Calculated properties

| compound | space group | case | functional | result | measured |
|---|---|---|---|---|---|
| PtNiGeSi (100) surface | Pmn21 | film thickness 7.0 Å | GGA-PBEsol | density of states within about 0.2 eV of the Fermi level 0.468 states/eV per atom | - |
| HfO2 | P42/nmc | (100) surface, 3.6 Å film | HSE06@PBE | calculated band gap 5.62 eV | bulk HfO2 (monoclinic, P21/c): band gap 5.7 eV |